DFT results

| crystal | space group | case | theory | remark | result |
|---|---|---|---|---|---|
| tetragonal Cu2AlBO4 | #82 | - | SCAN0 | - | theoretical minimum vertical band gap 3.282 eV |
| monoclinic Cs4IrS4 (cesium iridium sulfide) | #12 | - | r2SCAN+D3(BJ) | not the ground state | volume per atom 34.8 Å3/atom |
| trigonal Ta2ReS4Se2 | #156 | - | r2SCAN+D3(BJ) | doubtful: the run may have ended in a false, metastable or unconverged electronic or spin state | density of electronic states g(E) within roughly 0.2 eV on either side of the Fermi level 0.643 states/eV per atom; spin polarisation of the electronic states near the Fermi level 16.16 %; maximum local spin moment 0.601 Bohr magnetons |
| Cu8Al | I4/mmm | - | GFN1-xTB (tight binding) | - | C44 15.99 GPa; Hill-averaged Poisson ratio 0.416; longitudinal sound velocity vl (polycrystalline) 3.274 km s⁻¹; transverse elastic wave velocity in the polycrystal 1.244 km s⁻¹; Debye temperature from elastic constants 172.3 K |
| tetragonal Nb-Al compound NbAl8 | #139 | - | r2SCAN+D3(BJ) | - | volume per atom 15.8 Å3/atom |
| hexagonal ScV2B6 (scandium vanadium boride) | #191 | P6/mmm order with 50% unlike pairs | PBEsol | - | theoretical electronic band gap 0.00 eV |
| tetragonal Mn-Rh-Ga compound MnRh2Ga | #139 | - | r²SCAN | - | density of electronic states g(E) within roughly 0.2 eV on either side of the Fermi level 0.608 states/eV per atom; mean Fermi speed 3.198 10⁵ m/s; spin polarisation of the electronic states near the Fermi level 63.42 %; maximum local spin moment 3.819 Bohr magnetons |
| hexagonal tungsten diselenide (WSe2) | #187 | at 2 GPa | r2SCAN+D3(BJ) | - | electron effective mass 0.53 m_0 |
| monoclinic KRuO3 (potassium ruthenium oxide) | #11 | - | LDA | doubtful | ΔHf -1.60 eV atom⁻¹ |
| orthorhombic BiSb3S3Te3 | #44 | at 2 GPa | TM | - | density of electronic states g(E) within roughly 0.2 eV on either side of the Fermi level 0.519 states/eV per atom |
| rhombohedral Pd-Cu-Li compound PdCu2Li2 | #166 | - | GAM | - | theoretical electronic band gap 0.00 eV |
| Ba2Zn2Se3S | P1 | - | PBEsol | - | ΔHf -1.28 eV atom⁻¹ |